Q: What does ωB97M-V//ωB97X-D3(BJ) give for the gas-phase formation of SiHCl₂N(CH₃)₂ and SiH₄ from SiH₂Cl₂ and SiH₃N(CH₃)₂ via ligand exchange?
A: The Eckart tunneling coefficient of the highest-lying transition state at 100 °C is 1.1, the Eckart tunneling coefficient of the highest-lying transition state at 200 °C is 1, the Eckart tunneling coefficient of the highest-lying transition state at 300 °C is 1 and the Eckart tunneling coefficient of the highest-lying transition state at 400 °C is 1.

Q: What does ωB97M-V//ωB97X-D3(BJ) give for the gas-phase ligand exchange Cu(iPr-amd) + SiH2Cl2 → CuCl + SiH2ClN(C(CH3)(NCH(CH3)2))(CH(CH3)2) (iPr-amd: N,N'-diisopropylacetamidinate)?
A: The Eckart tunneling coefficient of the highest-lying transition state at 100 °C is 1, the Eckart tunneling coefficient of the highest-lying transition state at 200 °C is 1, the Eckart tunneling coefficient of the highest-lying transition state at 300 °C is 1 and the Eckart tunneling coefficient of the highest-lying transition state at 400 °C is 1.

Q: What does ωB97M-V//ωB97X-D3(BJ) give for the gas-phase ligand exchange SiCl(CH3)3 + Zn(C2H5)2 → Si(CH2CH3)(CH3)3 + Zn(C2H5)Cl?
A: The Eckart tunneling coefficient of the highest-lying transition state at 100 °C is 1, the Eckart tunneling coefficient of the highest-lying transition state at 200 °C is 1, the Eckart tunneling coefficient of the highest-lying transition state at 300 °C is 1 and the Eckart tunneling coefficient of the highest-lying transition state at 400 °C is 1.

Q: What does ωB97M-V//ωB97X-D3(BJ) give for the gas-phase silylation CuCl + Si2Cl6 → Cu(SiCl3) + SiCl4?
A: The Eckart tunneling coefficient of the highest-lying transition state at 100 °C is 1, the Eckart tunneling coefficient of the highest-lying transition state at 200 °C is 1, the Eckart tunneling coefficient of the highest-lying transition state at 300 °C is 1 and the Eckart tunneling coefficient of the highest-lying transition state at 400 °C is 1.

Q: What does ωB97M-V//ωB97X-D3(BJ) give for the gas-phase abstraction Ir(acac)(CO)2 + OH → Ir(CH3C(O)CHC(CH2)O)(CO)2 + H2O (acac: acetylacetonate)?
A: The Eckart tunneling coefficient of the highest-lying transition state at 100 °C is 1.5, the Eckart tunneling coefficient of the highest-lying transition state at 200 °C is 1.3, the Eckart tunneling coefficient of the highest-lying transition state at 300 °C is 1.2 and the Eckart tunneling coefficient of the highest-lying transition state at 400 °C is 1.1.

Task: estimate the ωB97M-V//ωB97X-D3(BJ) result for the gas-phase abstraction Ga(CH3)3 + CH3 → Ga(CH2)(CH3)2 + CH4.
Answer: Eckart tunneling coefficient of the highest-lying transition state at 100 °C 9.8, Eckart tunneling coefficient of the highest-lying transition state at 200 °C 3.7, Eckart tunneling coefficient of the highest-lying transition state at 300 °C 2.4 and Eckart tunneling coefficient of the highest-lying transition state at 400 °C 1.9

Q: What does ωB97M-V//ωB97X-D3(BJ) give for the gas-phase reaction Mo(MeCp)(CO)2(NO) + C6H5OH → Mo(OC6H5)(CO)2(NO) + MeCpH (second reactant: a molecular model of a phenolic hydroxyl; surface modeled: an oxidised carbon mask, or a resist; MeCpH: 1-methylcyclopentadiene)?
A: The Eckart tunneling coefficient of the highest-lying transition state at 100 °C is 1, the Eckart tunneling coefficient of the highest-lying transition state at 200 °C is 1, the Eckart tunneling coefficient of the highest-lying transition state at 300 °C is 1 and the Eckart tunneling coefficient of the highest-lying transition state at 400 °C is 1.

Task: estimate the ωB97M-V//ωB97X-D3(BJ) result for the gas-phase abstraction Co(tmeda)Cl2 + CH3 → Co(tmeda)Cl + CH3Cl (tmeda: tetramethylethylenediamine).
Answer: Eckart tunneling coefficient of the highest-lying transition state at 100 °C 1.3, Eckart tunneling coefficient of the highest-lying transition state at 200 °C 1.2, Eckart tunneling coefficient of the highest-lying transition state at 300 °C 1.1 and Eckart tunneling coefficient of the highest-lying transition state at 400 °C 1.1

Q: What does ωB97M-V//ωB97X-D3(BJ) give for the gas-phase protolysis Ir(MeCp)(chd) + N2H4 → Ir(NH2NH)(chd) + MeCpH (MeCpH: 1-methylcyclopentadiene, chd: 1,3-cyclohexadiene)?
A: The Eckart tunneling coefficient of the highest-lying transition state at 100 °C is 1, the Eckart tunneling coefficient of the highest-lying transition state at 200 °C is 1, the Eckart tunneling coefficient of the highest-lying transition state at 300 °C is 1 and the Eckart tunneling coefficient of the highest-lying transition state at 400 °C is 1.

Task: estimate the ωB97M-V//ωB97X-D3(BJ) result for the gas-phase reaction NH3 + Si(OH)(OSiH3)3 → H2O + Si(NH2)(OSiH3)3 (second reactant: a molecular model of a lone silanol; surface modeled: silica).
Answer: Eckart tunneling coefficient of the highest-lying transition state at 100 °C 1, Eckart tunneling coefficient of the highest-lying transition state at 200 °C 1, Eckart tunneling coefficient of the highest-lying transition state at 300 °C 1 and Eckart tunneling coefficient of the highest-lying transition state at 400 °C 1

Q: What does ωB97M-V//ωB97X-D3(BJ) give for the gas-phase reaction between SiH₄ and atomic O yielding SiH₃ and OH by abstraction (remark: a structure keeps a stray imaginary mode)?
A: The Eckart tunneling coefficient of the highest-lying transition state at 100 °C is 1.2, the Eckart tunneling coefficient of the highest-lying transition state at 200 °C is 1.1, the Eckart tunneling coefficient of the highest-lying transition state at 300 °C is 1.1 and the Eckart tunneling coefficient of the highest-lying transition state at 400 °C is 1.1.

Task: estimate the ωB97M-V//ωB97X-D3(BJ) result for the gas-phase reaction Ru(chd)(CO)2 + Si(NH2)(OSiH3)3 → RuH(NHSi(OSiH3)3)(chd)(CO)2 (second reactant: a molecular model of an amino group on oxide; surface modeled: silicon oxynitride; chd: 1,3-cyclohexadiene).
Answer: Eckart tunneling coefficient of the highest-lying transition state at 100 °C 2.4, Eckart tunneling coefficient of the highest-lying transition state at 200 °C 1.7, Eckart tunneling coefficient of the highest-lying transition state at 300 °C 1.4 and Eckart tunneling coefficient of the highest-lying transition state at 400 °C 1.3

Q: What does ωB97M-V//ωB97X-D3(BJ) give for the gas-phase formation of WH(O)Cl₃ and SiCl(CH₃)₃ from WOCl₄ and SiH(CH₃)₃ via ligand exchange?
A: The Eckart tunneling coefficient of the highest-lying transition state at 100 °C is 1, the Eckart tunneling coefficient of the highest-lying transition state at 200 °C is 1, the Eckart tunneling coefficient of the highest-lying transition state at 300 °C is 1 and the Eckart tunneling coefficient of the highest-lying transition state at 400 °C is 1.

Task: estimate the ωB97M-V//ωB97X-D3(BJ) result for the formation of SiH₂ClSiH₂Cl from SiH₂Cl₂ and SiH₂ via gas-phase insertion.
Answer: Eckart tunneling coefficient of the highest-lying transition state at 100 °C 1, Eckart tunneling coefficient of the highest-lying transition state at 200 °C 1, Eckart tunneling coefficient of the highest-lying transition state at 300 °C 1 and Eckart tunneling coefficient of the highest-lying transition state at 400 °C 1

Q: What does ωB97M-V//ωB97X-D3(BJ) give for the gas-phase formation of MoH(O)F₃ and SiHCl₂F from MoOF₄ and SiH₂Cl₂ via ligand exchange?
A: The Eckart tunneling coefficient of the highest-lying transition state at 100 °C is 1, the Eckart tunneling coefficient of the highest-lying transition state at 200 °C is 1, the Eckart tunneling coefficient of the highest-lying transition state at 300 °C is 1 and the Eckart tunneling coefficient of the highest-lying transition state at 400 °C is 1.

Task: estimate the ωB97M-V//ωB97X-D3(BJ) result for the gas-phase reaction NH3 + SiH(NH2)3 → H2 + Si(NH2)4 (second reactant: a molecular model of a hydride on nitride; surface modeled: silicon nitride).
Answer: Eckart tunneling coefficient of the highest-lying transition state at 100 °C 3.7, Eckart tunneling coefficient of the highest-lying transition state at 200 °C 2.1, Eckart tunneling coefficient of the highest-lying transition state at 300 °C 1.6 and Eckart tunneling coefficient of the highest-lying transition state at 400 °C 1.4

Q: What does ωB97M-V//ωB97X-D3(BJ) give for the homogeneous gas-phase protolytic reaction between TaF₅ and HI producing TaF₄I and HF?
A: The Eckart tunneling coefficient of the highest-lying transition state at 100 °C is 1, the Eckart tunneling coefficient of the highest-lying transition state at 200 °C is 1, the Eckart tunneling coefficient of the highest-lying transition state at 300 °C is 1 and the Eckart tunneling coefficient of the highest-lying transition state at 400 °C is 1.

Task: estimate the ωB97M-V//ωB97X-D3(BJ) result for the gas-phase oxidative addition of NH₃ to MoBr₄ to form MoH(NH₂)Br₄.
Answer: Eckart κ(T) at T = 100 °C for the highest TS of the reaction on the singlet surface 2.4, Eckart κ(T) at T = 200 °C for the highest TS of the reaction on the singlet surface 1.7, Eckart κ(T) at T = 300 °C for the highest TS of the reaction on the singlet surface 1.4 and Eckart κ(T) at T = 400 °C for the highest TS of the reaction on the singlet surface 1.3

Task: estimate the ωB97M-V//ωB97X-D3(BJ) result for the gas-phase reaction HfCpCl3 + Si(NH2)(OSiH3)3 → Hf(NHSi(OSiH3)3)Cl3 + CpH (second reactant: a molecular model of an amino group on oxide; surface modeled: silicon oxynitride) (remark: another of the model's groups binds in the highest saddle, which may lie too low).
Answer: Eckart tunneling coefficient of the highest-lying transition state at 100 °C 3, Eckart tunneling coefficient of the highest-lying transition state at 200 °C 1.9, Eckart tunneling coefficient of the highest-lying transition state at 300 °C 1.6 and Eckart tunneling coefficient of the highest-lying transition state at 400 °C 1.4

Q: What does ωB97M-V//ωB97X-D3(BJ) give for the gas-phase reaction CH3C(O)OH + cyclo[CH2SiH2CH2SiH2] → CH3SiH2CH2SiH2OC(CH3)O (second reactant: a molecular model of a carbosilane ring of two Si; surface modeled: a low-k organosilicate)?
A: The Eckart tunneling coefficient of the highest-lying transition state at 100 °C is 2.9, the Eckart tunneling coefficient of the highest-lying transition state at 200 °C is 1.9, the Eckart tunneling coefficient of the highest-lying transition state at 300 °C is 1.5 and the Eckart tunneling coefficient of the highest-lying transition state at 400 °C is 1.3.

Q: What does ωB97M-V//ωB97X-D3(BJ) give for the addition MoOCl₄(g) + BH₃(g) → MoH(BH₂O)Cl₄(g)?
A: The Eckart tunneling coefficient of the highest-lying transition state at 100 °C is 1, the Eckart tunneling coefficient of the highest-lying transition state at 200 °C is 1, the Eckart tunneling coefficient of the highest-lying transition state at 300 °C is 1 and the Eckart tunneling coefficient of the highest-lying transition state at 400 °C is 1.

Q: What does ωB97M-V//ωB97X-D3(BJ) give for the gas-phase oxidative addition Rh(C2H4)2(acac) + H2 → RhH2(C2H4)2(acac) (acac: acetylacetonate)?
A: The Eckart tunneling coefficient of the highest-lying transition state at 100 °C is 1.4, the Eckart tunneling coefficient of the highest-lying transition state at 200 °C is 1.2, the Eckart tunneling coefficient of the highest-lying transition state at 300 °C is 1.2 and the Eckart tunneling coefficient of the highest-lying transition state at 400 °C is 1.1.

Task: estimate the ωB97M-V//ωB97X-D3(BJ) result for gas-phase silyl group transfer between SiH₂Cl₂ and Si₂Cl₆ producing SiH₂ClSiCl₃ and SiCl₄.
Answer: Eckart tunneling coefficient of the highest-lying transition state at 100 °C 1, Eckart tunneling coefficient of the highest-lying transition state at 200 °C 1, Eckart tunneling coefficient of the highest-lying transition state at 300 °C 1 and Eckart tunneling coefficient of the highest-lying transition state at 400 °C 1

Q: What does ωB97M-V//ωB97X-D3(BJ) give for the gas-phase oxidative addition Ir(acac)(CO)2 + HI → IrH(acac)I(CO)2 (acac: acetylacetonate)?
A: The Eckart tunneling coefficient of the highest-lying transition state at 100 °C is 1, the Eckart tunneling coefficient of the highest-lying transition state at 200 °C is 1, the Eckart tunneling coefficient of the highest-lying transition state at 300 °C is 1 and the Eckart tunneling coefficient of the highest-lying transition state at 400 °C is 1.